DFT results

trigonal HfTa₂Nb₃C₆ in P3m1, Ge_C center (site 5 of 6), sublattice concentration 1/24 | r2SCAN | substitution energy: 3.68 eV
tetragonal CuHg₂AlSe₄ in I-4 | PBEsol | Hill shear modulus: 20.22 GPa | polycrystalline Young's modulus (Hill): 54.64 GPa | elastic constant C11: 78.29 GPa | elastic constant C12: 53.73 GPa | elastic constant C13: 52.95 GPa | elastic constant C33: 74.67 GPa
tetragonal Ca₂Pt₃CuAl₄ in P-4m2, neutral Al_Pt center (4-fold site), supercell size: 30 atoms | r2SCAN | mean density of states in a window of roughly ±0.4 eV centred on EF: 0.446 states/eV per atom
hexagonal MgSc₆Sn in P-6m2 | AM05 (remark: doubtful: it includes the strain energy of another functional's geometry) | heat of formation: -0.23 eV atom⁻¹
VMo6 in R-3m | HSE12s | mean density of states in a window of roughly ±0.2 eV centred on EF: 0.406 states/eV per atom
RbAmO2F2 in R-3m | PBEsol | Hill shear modulus: 24.93 GPa | polycrystalline Young's modulus (Hill): 64.48 GPa | elastic constant C11: 102.0 GPa | elastic constant C12: 57.34 GPa | elastic constant C13: 28.44 GPa | elastic constant C33: 62.63 GPa
tetragonal CaMgBi₂ in P4/nmm | optPBE-vdW | calculated band gap Eg: 0.00 eV
tetragonal Sc₂Ti₂Ge₂N in I4/mmm, (100) face, 6.0-Å-thick slab | HSE06 | mean density of states in a window of roughly ±0.2 eV centred on EF: 0.549 states/eV per atom
monoclinic SnGe₈Si₃ in Pm, neutral Si_Ge center (site 8 of 8), supercell size: 24 atoms | HSE06 | calculated largest energy gap near the Fermi level: 0.673 eV | calculated energy gap between occupied and unoccupied states: 0.673 eV
orthorhombic Ca₄AuSnN₂ in Amm2, (010) face, 3.5-Å-thick slab | r2SCAN (remark: doubtful: the cells may differ in a second way, such as a distortion that only some of them made, so their differences needn't come from the stated change) | average nearest-neighbor distance ⟨dNN⟩: 2.275 Å | distance between the top and bottom atomic planes of the slab: 5.800 Å | shortest nearest-neighbor distance: 2.090 Å
tetragonal HfMnAu₄ in P4/mmm, (101) face, 9.6-Å-thick slab | BLYP | net magnetic moment μ: 0.67 μB per atom
rhombohedral Ca₂LaBiO₆ in R-3, (11-20) face, 6.0-Å-thick slab | HSE06 | calculated min. direct gap: 3.037 eV
monoclinic CoCu₄Al₅ in C2/m, (010) face, 6.0-Å-thick slab | HSE06 | mean density of states in a window of roughly ±0.2 eV centred on EF: 0.341 states/eV per atom
PtNi2Cu5 in Pbam, Ag substituting for Pt, 1 in 4 | MS-PBEl (remark: doubtful: it includes the strain energy of another functional's geometry) | substitution energy: 0.97 eV
ScRhCu2 in P4/mmm, neutral Rh vacancy, 32-atom cell | HSE06 | mean density of states in a window of roughly ±0.4 eV centred on EF: 0.257 states/eV per atom
Sr4GaSi3 in Pmm2, Al substituting for Ga, 1 in 4 | HSE06 (remark: doubtful: the average over energy may be far from the value at the Fermi level itself, and can even change the other way) | mean density of states in a window of roughly ±0.4 eV centred on EF: 0.258 states/eV per atom
rhombohedral NiCuF₆ in R-3, (11-20) face, 12.2-Å-thick slab | r2SCAN (remark: doubtful: the cells may be in different spin or electronic states, so their differences needn't come from the stated change) | net magnetic moment μ: 0.29 μB per atom
trigonal Ta₂WMo₅N₈ in P3m1 | PBEsol | mean density of states in a window of roughly ±0.4 eV centred on EF: 0.358 states/eV per atom | Hill shear modulus: 234.0 GPa | polycrystalline Young's modulus (Hill): 581.9 GPa | elastic constant C11: 651.0 GPa | elastic constant C12: 218.6 GPa | elastic constant C13: 218.0 GPa
Ti₂Pd₂In, (100) slab, thickness t ≈ 11 Å (ordered-cell indices), Pt substitution at the outermost Pd sites | r2SCAN (remark: doubtful: the cells may be in different spin or electronic states, so their differences needn't come from the stated change) | net magnetic moment μ: 0.26 μB per atom
Y2NiZn in Fm-3m, Cu substituting for Ni, 12.5% Cu | LDA | mean density of states in a window of roughly ±0.4 eV centred on EF: 0.762 states/eV per atom
LaPtAuAl₂, (100) slab, thickness t ≈ 9 Å (ordered-cell indices), Ga substitution at the outermost Al sites | r2SCAN | work function Φ: 3.93 eV
Ag3NO3Se in R3c, Ge substituting for Se, 1 in 4 | r2SCAN | substitution energy: -1.48 eV
Ti3PtC2 in P63/mmc, neutral Pt vacancy, 48-atom cell | rev-vdW-DF2 | mean density of states in a window of roughly ±0.4 eV centred on EF: 0.583 states/eV per atom
Ag2InGaTe4 in I-42m | HSE06 | average electron effective mass: 0.07 m₀
TiIr3 in P63/mmc, Mo substituting for Ti, 1 in 6 | r2SCAN | substitution energy: 0.98 eV
zircon-type ScVO₄ in I4₁/amd, Pt_Sc center, sublattice concentration 1/6 | r2SCAN+D3(BJ)-ATM | total magnetization of the cell: 1 Bohr magnetons | largest atomic spin magnetic moment: 0.563 Bohr magnetons
infinite-layer CaCuO₂, neutral Fᵢ center, supercell size: 32 atoms | r2SCAN | max. displacement of host atoms: 0.360 Å
monoclinic MnTe₂S₆ in C2/m, isolated sheet, layer count 1 | HSE06 | calculated band gap Eg: 0.21 eV
tetragonal ZnPb₄Se₄Te in I4mm | PET-OMAD-S (machine-learned potential) | volume per atom: 27.9 A^3/atom
monoclinic Zr₂AuAl₂ in C2/m, Ag_Au center, sublattice concentration 1/6 | OFR2 | mean density of states in a window of roughly ±0.4 eV centred on EF: 0.621 states/eV per atom
tetragonal Ir₄CuGa₃ in I4/mmm, (100) face, 8.5-Å-thick slab | PBEsol | work function Φ: 5.16 eV
Ga3AlP3As in Pmm2, O substituting for P (site 3 of 6), 1 in 12 | HSE06 | calculated largest energy gap near the Fermi level: 0.597 eV | calculated energy gap between occupied and unoccupied states: 0.000 eV